DFT (r2SCAN) predicts that the F-43m InAs host with scandium incorporated at 1.56% of the indium lattice positions (2.8×10²⁰ cm⁻³) (neutral dopant repeated periodically, cell clamped at the dopant-free r2SCAN+rVV10 lattice, SO coupling ignored) (remark: not checked against measurements) has a number of free carriers per dopant in the host's bands of 0.00.